We ran optB88-vdW on a neutral Sb-site vacancy ($\mathrm{V_{Sb}}$) (site 2 of 3) in monoclinic BiSb$_3$Te$_6$ [Cm] (supercell size: 30 atoms, reference: pure elements) and found that its formation energy is 1.91 eV.